{"formula": "C10H16O4", "sg": "P-1, No. 2", "xc": "r2SCAN+rVV10 shifted to the HSE06 gap", "n (λ = 589 nm, E at 32° to a)": 1.62, "index of refraction at 589 nm along a principal axis tilted 21° from b": 1.63, "RI at 589 nm (22° from the c axis)": 1.64}
{"formula": "CaCu", "sg": "Pnma", "xc": "r²SCAN", "perceptual lightness L*": 87, "a* (CIELAB colour)": -6, "b* coordinate in CIELAB colour space": 14, "CIELAB chroma C*": 15}